First-principles data

[LDA] Ga1 In2 Sb3 Te9, atomically thin sheet (remark: doubtful: the cell and its end members may not have kept one structure): alloy formation energy referenced to the corresponding InSbTe3 and GaSbTe3 sheets = 0.908 meV atom⁻¹